- a-InGaZnO (In:Ga:Zn = 2:1:2), O atom (bonded to 2 Ga and 2 Zn at 1.91 to 2.09 Å), quenched structure 1, no defects: DFT-r2SCAN (remark: such values missed their lab check; a learned potential made the glass) ¹⁷O NMR quadrupolar coupling parameter C_Q -2.87 MHz, electric field gradient asymmetry parameter 0.37
- a-InGaZnO (In:Ga:Zn = 1:1:2), O atom (bonded to 2 In and 1 Ga; 2.67 Å from the defect) at an O vacancy holding two H (charge 0; as two H on metals; the missing O was bonded to 3 In and 1 Zn; nearest metals In at 2.1 Å, Zn at 2.3 Å, In at 2.5 Å, In at 2.6 Å and Zn at 3.4 Å): HSE06 on r²SCAN geometries (remark: such values missed their lab check; a learned potential made the glass; includes a lasting rearrangement of the glass) ¹⁷O NMR quadrupolar coupling parameter C_Q 5.42 MHz
- a-InZnO (In:Zn = 5:1), O atom (of a hydroxyl; neighbours In at 2.14 Å (which has 5 O), In at 2.22 Å (6 O), In at 2.33 Å (5 O); H at 1.001 Å; 1.0 Å from the defect) at interstitial H (charge +1; as a hydroxyl; nearest metals In at 2.5 Å, In at 2.6 Å, In at 2.7 Å, In at 2.9 Å and In at 3.0 Å): DFT-r2SCAN (remark: such values missed their lab check; a learned potential made the glass) ¹⁷O NMR quadrupolar coupling parameter C_Q -4.22 MHz, electric field gradient asymmetry parameter 0.69
- am-InGaZnO4, O atom (bonded to 2 In, 1 Ga and 1 Zn; to 3 In and 1 Zn without the defect; 3.80 Å from the defect) at an O vacancy holding one H (charge -1; as H on metal; the missing O was bonded to 3 In and 1 Zn; nearest metals Zn at 1.5 Å, Zn at 1.7 Å, Zn at 1.8 Å, Zn at 2.4 Å and Zn at 3.2 Å): HSE06 on r²SCAN geometries (remark: such values missed their lab check; a learned potential made the glass; metals trap two of the electrons, and in HSE06 such forms are almost never as stable as charge +1; includes a lasting rearrangement of the glass) ¹⁷O NMR quadrupolar coupling parameter C_Q 2.55 MHz
- a-InGaZnO (In:Ga:Zn = 5:1:3), O atom (bonded to 4 In at 2.11 to 2.58 Å), quenched structure 3, no defects: HSE06 on r²SCAN geometries (remark: such values missed their lab check; a learned potential made the glass; the sign means little, as η is near 1) ¹⁷O NMR quadrupolar coupling parameter C_Q 0.83 MHz
- a-InGaZnO (In:Ga:Zn = 10:1:1), O atom (bonded to 3 In and 1 Ga at 1.93 to 2.50 Å), quenched structure 3, no defects: LAK on r²SCAN geometries (remark: such values missed their lab check; a learned potential made the glass) ¹⁷O NMR quadrupolar coupling parameter C_Q 3.39 MHz
- a-InGaO (In:Ga = 3:1), O atom (bonded to 3 In; 3.09 Å from the defect) at an O vacancy holding two H (charge 0; as two H on metals; the missing O was bonded to 1 In and 2 Ga; nearest metals Ga at 1.8 Å, In at 2.2 Å, Ga at 2.5 Å, Ga at 2.9 Å and Ga at 3.5 Å): DFT-r2SCAN (remark: such values missed their lab check; a learned potential made the glass) ¹⁷O NMR quadrupolar coupling parameter C_Q 6.29 MHz, electric field gradient asymmetry parameter 0.49
- amorphous In-Ga-Zn oxide (In:Ga:Zn = 3:1:1), O atom (bonded to 4 In at 2.17 to 2.40 Å), defect-free, quenched sample 3: HSE06 on r²SCAN geometries (remark: such values missed their lab check; a learned potential made the glass) ¹⁷O NMR quadrupolar coupling parameter C_Q 3.12 MHz
- a-InGaZnO (In:Ga:Zn = 1:3:2), O atom (bonded to 2 Ga and 1 Zn at 1.87 to 2.01 Å), quenched structure 2, no defects: HSE06 on r²SCAN geometries (remark: such values missed their lab check; a learned potential made the glass) ¹⁷O NMR quadrupolar coupling parameter C_Q 5.72 MHz
- am-Ga2O3, O atom (bonded to 3 Ga; 2.66 Å from the defect) at an O vacancy (charge 0; the missing O was bonded to 3 Ga; nearest metals Ga at 1.3 Å, Ga at 1.7 Å, Ga at 2.4 Å, Ga at 3.3 Å and Ga at 3.7 Å): DFT-r2SCAN (remark: such values missed their lab check; a learned potential made the glass) ¹⁷O NMR quadrupolar coupling parameter C_Q 5.21 MHz, electric field gradient asymmetry parameter 0.18
- am-In2O3, O atom (bonded to 4 In; 2.45 Å from the defect) at an O vacancy holding one H (charge +1; as H on metal; the missing O was bonded to 4 In; nearest metals In at 2.0 Å, In at 2.1 Å, In at 2.4 Å, In at 2.4 Å and In at 3.7 Å): DFT-r2SCAN (remark: such values missed their lab check; a learned potential made the glass) ¹⁷O NMR quadrupolar coupling parameter C_Q -2.03 MHz, electric field gradient asymmetry parameter 0.19
- a-InGaZnO (In:Ga:Zn = 4:2:3), O atom (bonded to 2 In and 1 Ga at 1.87 to 2.22 Å), quenched structure 1, no defects: LAK on r²SCAN geometries (remark: such values missed their lab check; a learned potential made the glass) ¹⁷O NMR quadrupolar coupling parameter C_Q 2.05 MHz
- a-InGaZnO (In:Ga:Zn = 2:2:1), O atom (bonded to 1 In, 2 Ga and 1 Zn; 2.32 Å from the defect) at interstitial H (charge -1; as H on metal; nearest metals Ga at 1.6 Å, In at 1.9 Å, Ga at 2.7 Å, Zn at 3.1 Å and Ga at 3.2 Å): LAK on r²SCAN geometries (remark: such values missed their lab check; a learned potential made the glass; usually not the lowest form at this charge) ¹⁷O NMR quadrupolar coupling parameter C_Q -2.57 MHz
- amorphous In-Zn oxide (In:Zn = 1:1), O atom (bonded to 4 In; 2.77 Å from the defect) at interstitial H (charge -1; as H on metal; nearest metals In at 1.7 Å, In at 1.9 Å, In at 2.7 Å, In at 2.8 Å and In at 3.4 Å): HSE06 on r²SCAN geometries (remark: such values missed their lab check; a learned potential made the glass; usually not the lowest form at this charge) ¹⁷O NMR quadrupolar coupling parameter C_Q 2.11 MHz
- a-InGaZnO (In:Ga:Zn = 5:1:6), O atom (bonded to 2 In and 2 Zn; 2.83 Å from the defect) at an O vacancy (charge 0; the missing O was bonded to 1 In, 1 Ga and 2 Zn; nearest metals Ga at 1.7 Å, In at 1.8 Å, Zn at 1.9 Å, Zn at 2.8 Å and Zn at 2.9 Å): LAK on r²SCAN geometries (remark: such values missed their lab check; a learned potential made the glass) ¹⁷O NMR quadrupolar coupling parameter C_Q 1.98 MHz
- a-InGaO (In:Ga = 1:2), O atom (bonded to 3 In and 1 Ga at 2.00 to 2.23 Å), quenched structure 2, no defects: LAK on r²SCAN geometries (remark: such values missed their lab check; a learned potential made the glass) ¹⁷O NMR quadrupolar coupling parameter C_Q 1.61 MHz
- amorphous In-Ga-Zn oxide (In:Ga:Zn = 1:3:6), O atom (bonded to 1 Ga and 3 Zn at 1.83 to 2.04 Å), defect-free, quenched sample 3: DFT-r2SCAN (remark: such values missed their lab check; a learned potential made the glass) ¹⁷O NMR quadrupolar coupling parameter C_Q 2.71 MHz, electric field gradient asymmetry parameter 0.68
- a-InGaZnO (In:Ga:Zn = 1:1:4), O atom (bonded to 1 In, 1 Ga and 2 Zn; 3.00 Å from the defect) at an O vacancy (charge +2; the missing O was bonded to 1 In and 3 Zn; nearest metals In at 1.6 Å, Zn at 2.5 Å, Zn at 2.5 Å, Zn at 2.7 Å and Ga at 3.0 Å): DFT-r2SCAN (remark: such values missed their lab check; a learned potential made the glass) ¹⁷O NMR quadrupolar coupling parameter C_Q -2.89 MHz, electric field gradient asymmetry parameter 0.27
- a-GaZnO (Ga:Zn = 1:2), O atom (bonded to 1 Ga and 3 Zn; 3.46 Å from the defect) at interstitial H (charge -1; as H on metal; nearest metals Ga at 1.6 Å, Zn at 1.8 Å, Zn at 2.8 Å, Ga at 2.9 Å and Ga at 2.9 Å): HSE06 on r²SCAN geometries (remark: such values missed their lab check; a learned potential made the glass; usually not the lowest form at this charge) ¹⁷O NMR quadrupolar coupling parameter C_Q -3.05 MHz
- a-InGaZnO (In:Ga:Zn = 3:2:1), O atom (bonded to 2 In and 1 Zn at 1.94 to 2.10 Å), quenched structure 2, no defects: r²SCAN with semicore states (remark: such values missed their lab check; a learned potential made the glass) ¹⁷O NMR quadrupolar coupling parameter C_Q 5.31 MHz
- a-InZnO (In:Zn = 1:3), O atom (bonded to 1 In and 3 Zn at 1.88 to 2.28 Å), quenched structure 3, no defects: LAK on r²SCAN geometries (remark: such values missed their lab check; a learned potential made the glass) ¹⁷O NMR quadrupolar coupling parameter C_Q 2.89 MHz
- a-InGaZnO (In:Ga:Zn = 1:4:1), O atom (bonded to 3 Ga; 2.90 Å from the defect) at an O vacancy holding one H (charge +1; as H on metal; the missing O was bonded to 3 Ga; nearest metals Ga at 1.8 Å, Ga at 2.0 Å, Ga at 2.1 Å, Ga at 2.8 Å and Ga at 3.4 Å): LAK on r²SCAN geometries (remark: such values missed their lab check; a learned potential made the glass) ¹⁷O NMR quadrupolar coupling parameter C_Q 5.70 MHz
- a-InGaZnO (In:Ga:Zn = 2:1:1), O atom (bonded to 3 Ga; 3.17 Å from the defect) at an O vacancy holding one H (charge -1; as H on metal; the missing O was bonded to 2 Ga and 1 Zn; nearest metals Ga at 1.7 Å, Ga at 1.9 Å, Zn at 2.4 Å, Ga at 2.6 Å and Ga at 3.7 Å): LAK on r²SCAN geometries (remark: such values missed their lab check; a learned potential made the glass; the structure isn't a minimum in HSE06; metals trap two of the electrons, and in HSE06 such forms are almost never as stable as charge +1) ¹⁷O NMR quadrupolar coupling parameter C_Q 5.44 MHz
- a-InGaO (In:Ga = 1:1), O atom (bonded to 3 In; to 3 In and 1 Ga without the defect; 2.26 Å from the defect) at an O vacancy holding one H (charge -1; as H on metal; the missing O was bonded to 3 In and 1 Ga; nearest metals Ga at 1.7 Å, In at 1.8 Å, In at 2.5 Å, Ga at 3.6 Å and Ga at 3.7 Å): LAK on r²SCAN geometries (remark: such values missed their lab check; a learned potential made the glass; metals trap two of the electrons, and in HSE06 such forms are almost never as stable as charge +1) ¹⁷O NMR quadrupolar coupling parameter C_Q 3.57 MHz